First-principles data

formula, system, theory, remark, result
the reaction Ir(acac)(CO)2* → Ir(CH3C(O)CC(CH3)O)(CO)2* + H* on Ir(111) precovered with 5.0 C2H5 per nm², "1.61 nm² cell, acac: acetylacetonate", harmonic transition-state theory on optB88-vdW//rev-vdW-DF2, "the same calculation in rev-vdW-DF2 missed its lab check on clean surfaces' barriers; the barrier may be too low, as DFT didn't follow the whole path; DFT didn't follow the whole path; may be too fast, as any rise to the separated fragments isn't counted", "log10 of the forward rate constant in s⁻¹ (200 °C) -6.2; log10 of the forward rate constant in s⁻¹ (300 °C) -2.6; log10 of the forward rate constant in s⁻¹ (400 °C) 0.0; log10 of the reaction probability per collision from the gas (300 °C, if the layer doesn't block it) -10.3"
reaction Rh(C2H4)2(acac)* → Rh(C2H4)2* + acac* on Rh(111) precovered with 11.4 Al per nm², "1.57 nm² cell, acac: acetylacetonate", harmonic transition-state theory on RPBE//rev-vdW-DF2, "the surface itself rearranges; it may split as it lands; the layer has a lower arrangement that the search missed; the search may have missed a lower arrangement of the layer; may be too fast, as any rise to the separated fragments isn't counted", log10 of the forward rate constant in s⁻¹ (200 °C) 9.4; log10 of the forward rate constant in s⁻¹ (300 °C) 10.2; log10 of the forward rate constant in s⁻¹ (400 °C) 10.7
reaction Ru(hfac)2(CO)2* → Ru(hfac)2(CO)* + CO* on Ru(0001) precovered with 12.6 Si per nm², "1.59 nm² cell, hfac: hexafluoroacetylacetonate", harmonic transition-state theory on rev-vdW-DF2, "this method missed its lab check on clean surfaces' barriers; an adsorbed state may be short-lived; the layer has a lower arrangement that the search missed; the surface itself rearranges; the search may have missed a lower arrangement of the layer; may be too fast, as any rise to the separated fragments isn't counted", log10 of the forward rate constant in s⁻¹ (200 °C) 1.9; log10 of the forward rate constant in s⁻¹ (300 °C) 3.8; log10 of the forward rate constant in s⁻¹ (400 °C) 5.1
the reaction N2H4* → 2 NH2* on Mo(321) precovered with 12.6 NH per nm², 1.11 nm² cell, harmonic transition-state theory on RPBE//rev-vdW-DF2, "the barrier may be too high, as the path starts above the reactants' lowest state", "log10 of the forward rate constant in s⁻¹ (200 °C) 6.9; log10 of the forward rate constant in s⁻¹ (300 °C) 7.9; log10 of the forward rate constant in s⁻¹ (400 °C) 8.6; log10 of the backward rate constant in s⁻¹ (300 °C, per site at unit coverages) -25.2"